Computed values

| formula | symmetry | method | wavelength (dip in reflectance) [nm] | reflectance (dip in reflectance) [%] |
|---|---|---|---|---|
| tetragonal ZrTaIr$_6$ | P4/mmm | DFT (r2SCAN) | 700 | 48 |
| cubic Fe$_2$IrGa | F-43m | DFT (r2SCAN) | 440 | 39 |
| monoclinic Ag$_2$PS$_5$ | Cm | r²SCAN+rVV10 | 480 | 17 |
| ScIr2 | P63/mmc | DFT (r2SCAN) | 740 | 60 |
| hexagonal NiZn$_2$Ga | P6$_3$/mmc | DFT (r2SCAN) | 660 | 51 |
| rhombohedral Sr$_3$As | R-3m | r²SCAN+rVV10 | 450 | 18 |
| Sr2In7Sn | P-4m2 | DFT (r2SCAN) | 610 | 57 |
| orthorhombic Mg$_2$Ni$_2$Sn | Immm | DFT (r2SCAN) | 510 | 48 |
| tetragonal Zr$_2$CoAg | P4/mmm | DFT (r2SCAN) | 440 | 39 |
| orthorhombic Sr$_4$CuAu$_3$ | Pmm2 | DFT (r2SCAN) | 390 | 35 |
| cubic NbCoCuAl | F-43m | DFT (r2SCAN) | 390 | 47 |
| YAgGa | P-6m2 | DFT (r2SCAN) | 420 | 36 |